Q: What does hybrid DFT (HSE06) give for Al1 As3 Ga1 In2 Sb1 (space group Cm)?
A: The ΔEf is -0.37 eV per atom.